compound  symmetry  functional  result
Na2AgAuTe2  P-6m2  GGA-PBEsol  energy of formation -0.49 eV/atom
Ca4Ir4Ru3Au  P2/m  r2SCAN meta-GGA  elastic Debye temperature 268.4 K